First-principles data

Au(111)–LaOBr(001) interface by r²SCAN+rVV10 with HSE06 band edges => n-type barrier height 2.17 eV
Pt(001)–Si-terminated La₂SiO₅(010) interface by r²SCAN+rVV10 => interfacial spacing d 1.89 Å
P6₃/mmc Ti₂AlN(0001)/Pmmn Cu₃Al(100) by r²SCAN+rVV10 => separation work 4.28 J/m², shortest distance across the interface 2.48 Å, work function of Ti₂AlN minus that of Cu₃Al -0.0493 eV
I4/mcm Hf₂Si(101)/Imma Zn₂SnO₄(100) [spinel (110)] by r²SCAN+rVV10 (remark: this method failed a lab check: work of separation) => separation work 3.72 J/m²
Fm3̄m PbTe(100)/Fm3̄m CaS(100) by r²SCAN+rVV10 with HSE06 band edges => valence-band edge of PbTe above that of CaS 1.13 eV, conduction-band edge of PbTe above that of CaS -1.88 eV
Hf₅Si₃ (P6₃/mcm) by r2SCAN => bulk elastic modulus 147 GPa
InOBr on WTeSe by r²SCAN+rVV10 => E_bind 12.8 meV/Å^2, vdW gap width 3.47 Å, interface dipole 0.0355 eV
Pm3̄n Nb₃Ge(100)/I4/mmm ZrAl₃(001) by r²SCAN+rVV10 => separation work 3.43 J/m², shortest distance across the interface 2.43 Å, work function of Nb₃Ge minus that of ZrAl₃ -0.580 eV
Pm3̄m ScPd₃(110)/P6₃mc InN(112̄0) by r²SCAN+rVV10 (remark: this method failed a lab check: work of separation) => separation work 2.38 J/m²
Imma BaAg₂(011)/I4̄2d AgAlSe₂(101) by r²SCAN+rVV10 => shortest distance across the interface 2.65 Å, interface dipole -2.00 eV
V on SiGe(110) by r²SCAN with HSE06 band edges (remark: this method failed a lab check: a barrier's change between two nitrides or other such compounds on Si or Ge) => n-type barrier height 0.672 eV, p-type barrier height 0.363 eV
InGaAs (25% In)/AlAsSb (37.5% Sb) heterojunction, (110) orientation, at the in-plane lattice constant of InP by HSE06 + SOC => conduction-band edge of AlAs₀.₆₂₅Sb₀.₃₇₅ above that of In₀.₂₅Ga₀.₇₅As 0.870 eV, valence-band edge of In₀.₂₅Ga₀.₇₅As above that of AlAs₀.₆₂₅Sb₀.₃₇₅ 0.166 eV, calculated energy gap of In₀.₂₅Ga₀.₇₅As 0.532 eV, calculated energy gap of AlAs₀.₆₂₅Sb₀.₃₇₅ 1.57 eV
R3̄c Al₂O₃(112̄3)/Fm3̄m MgS(100) by r²SCAN+rVV10 with HSE06 band edges => valence-band edge of Al₂O₃ above that of MgS -2.79 eV, conduction-band edge of Al₂O₃ above that of MgS 1.57 eV
Ir(100)/1L-WS₂ contact by r²SCAN+rVV10 => unrelaxed work of separation W_sep 1.64 J/m², height of the monolayer above the substrate surface 2.26 Å, contact work function 5.76 eV, vacuum level (VL) shift due to the added sheet -1.05 eV
W on ZnSe(001) by r²SCAN with HSE06 band edges (remark: this method failed a lab check: a barrier's change between two contacts on one III–V crystal; this method failed a lab check: a barrier's change between two nitrides or other such compounds on Si or Ge) => n-type barrier height 1.44 eV, p-type barrier height 0.851 eV
Sc4GaTe3 (Pm-3m) by r²SCAN+rVV10 => G 37 GPa, Young modulus 95 GPa
R3m CsGeI₃(112̄0)/Fd3̄m Si(100) by r²SCAN+rVV10 with HSE06 band edges => valence-band edge of CsGeI₃ above that of Si 0.195 eV, conduction-band edge of CsGeI₃ above that of Si 0.148 eV
P6/mmm ThNi2(0001) on Pm-3m CsPbF3(100) by r²SCAN+rVV10 with HSE06 band edges (remark: this method failed a lab check: a barrier's change between two metals on one substrate) => n-type barrier height 0.955 eV, p-type barrier height 1.81 eV
Fm3̄m PrH₂(110)/Cm AlGa₃N₄(010) [wurtzite (11-20)] by r²SCAN+rVV10 (remark: this method failed a lab check: work of separation) => separation work 1.75 J/m²
P-3m1 TiS2(0001) on F-43m SiC(110) by r²SCAN+rVV10 with HSE06 band edges => valence-band edge of TiS₂ above that of SiC 1.84 eV, conduction-band edge of TiS₂ above that of SiC 0.226 eV
Pmc2₁ AlGaN₂(010) [wurtzite (10-10)]/R3̄c Al₂O₃(011̄2) by r²SCAN+rVV10 with HSE06 band edges => valence-band edge of AlGaN₂ above that of Al₂O₃ 1.38 eV, conduction-band edge of AlGaN₂ above that of Al₂O₃ -2.43 eV
Fm3̄m Pt(111)/Im3̄m Ta(111), fit 3 by r²SCAN+rVV10 => separation work 6.01 J/m², shortest distance across the interface 2.54 Å, work function of Pt minus that of Ta 1.83 eV
Pm-3m TiTc(110) on I-42m Cu2ZnGeS4(110) by r²SCAN+rVV10 with HSE06 band edges (remark: this method failed a lab check: a barrier's change between two metals on one substrate) => n-type barrier height 0.954 eV, p-type barrier height 0.707 eV
HfY₃N₄ (Cmmm) by r2SCAN => bulk elastic modulus 196 GPa